First-principles data

titanium hafnium niobium oxide TiHf2NbO8 (Cmmm); MACE-MPA-0 (machine-learned potential); wavenumber of the lowest-lying optical phonon at the Brillouin zone centre (negative if imaginary) -48.89 cm-1
scandium indium nitride Sc6InN7 (R-3m); MACE-MPA-0 (machine-learned potential); c44 120.3 GPa
Hg3SSe2 (Imm2); PBEsol; E_f -0.19 eV atom⁻¹
Cr2VWMn4 (R-3m), +0.75% biaxial strain in the (0001) plane; PET-OMAD-S (machine-learned potential); E_strained − E_unstrained 1.157 meV atom⁻¹; mean in-plane stress σ∥ (positive = tensile) 2.124 GPa
Mn-Co-Ni compound MnCoNi6 (R-3m); r²SCAN; near-Fermi-level density of states (DOS, window half-width ≈ 0.2 eV) 1.073 states/eV per atom; DOS spin polarization near EF -73.20 %; largest on-site spin moment 3.475 μB
hafnium rhenium silicide HfReSi (P-62m); PBEsol; near-Fermi-level density of states (DOS, window half-width ≈ 0.2 eV) 0.261 states/eV per atom
beta-NaFeO2-type MgSiN2, +2% isotropic strain within the (010) plane; PET-OMat-S (machine-learned potential); E_strained − E_unstrained 7.884 meV atom⁻¹; mean in-plane stress σ∥ (positive = tensile) 5.846 GPa
TiGeO4 (P-421m), -1.5% isotropic strain within the (001) plane; rigid-ion Morse (force field); atomic volume 9.7 Å³/atom